Calculated properties

Al3Ge5Mo4 (P1, triclinic) | r2SCAN | calculated band-gap energy: 0.0 eV
SbAsTe3 (C2/m), (201) surface | r²SCAN+rVV10 | E_surf: 0.2 J/m²